Simulation summary

According to SevenNet-0 (machine-learned potential), Ta2V2Si4AsP3 (I4mm) has an average volume per atom of 14.6 A^3/atom.
According to GGA-PBEsol, Ca4CuAg3Co2O4S4 (C222) (remark: doubtful) has a magnetization M of 0.21 μB/atom.
At the GGA-PBEsol level, a (11-20)-oriented MgCd2Se2Te surface (P3m1) (8.7-Å-thick slab) shows a calculated smallest direct gap of 1.649 eV.
At the HSE06 hybrid DFT level, a two-dimensional crystal of AcPtI shows a cell parameter a of 4.573 angstrom.
At the MACE-MPA-0 (machine-learned potential) level, MoPt2Se2S3Te (P1) (remark: doubtful: it includes the strain energy of another functional's geometry) shows an enthalpy of mixing ΔH_mix from the Cm end members MoPt2Se5Te and MoPt2S5Te of -0.528 meV/atom.
At the r2SCAN+D4 level, a neutral Ga-on-In antisite (next to 1 N) in In3Ga3N4As2 (Cm) (36-atom cell, from the pure elements) shows an E_form of -0.97 eV.
At the DFT-LDA level, a neutral V_Sr center (site 1 of 2) in Sr2H2BrI (P4mm) (24-atom host supercell, chemical potentials taken from the elemental phases) (remark: doubtful: it includes the strain energy of another functional's geometry) shows an E_form of 7.41 eV.
At the MS1 level, UNCl (P4/nmm) shows a maximum local spin moment of 1.973 μB.
At the GGA-PBEsol level, a thin (001)-oriented layer of CdHfF6 (ca. 8 Å thick, outermost fluorine exchanged for hydrogen) shows an electron affinity χ of 4.45 eV.
At the BLYP level, a Sn_Si center (6-fold site) in SrAu3Si2 (P-1) (1 out of 8) shows a N(E) within ~0.4 eV of E_F of 0.363 states/eV per atom.
At the r2SCAN meta-GGA level, a thin (010)-oriented layer of Ba2InPbP (film thickness ~10 Å, plane indexed on the ordered lattice, Ga replacing the outermost In atoms) shows an electron affinity χ of 2.97 eV.
At the PBEsol+SOC level, a (110)-oriented HfNbMnCo surface (F-43m) (4.3-Å-thick slab) shows a N(E) within ~0.2 eV of E_F of 1.117 states/eV per atom, a maximum local spin moment of 2.101 μB and a maximum absolute local orbital moment of 0.035 μB.
At the PBE0-1/3 level, Sb substituting for Mg (site 1 of 2) in Mg2Cd6S3Se5 (Cm) (1 in 4) shows a calculated width of the largest electronic gap close to E_F of 1.598 eV, a calculated energy gap between occupied and unoccupied states of 1.598 eV, a M_tot per cell of 1 μB and a maximum local spin moment of 0.372 μB.
According to r2SCAN meta-GGA, a neutral V_Nb center (site 1 of 3) in Nb3Mo5CN7 (Pm) (32-site supercell) has a N(E) within ~0.4 eV of E_F of 0.298 states/eV per atom.
At the DFT-LDA level, a Sn_Zn center in LaAgZn2 (Fm-3m) (1 out of 16) (remark: doubtful: it includes the strain energy of another functional's geometry) shows a substitution energy of -0.21 eV.
At the PET-OMat-S (machine-learned potential) level, a B_C center in Mg2Rh6C (Fm-3m) (1 out of 4) shows a substitution energy of -0.68 eV.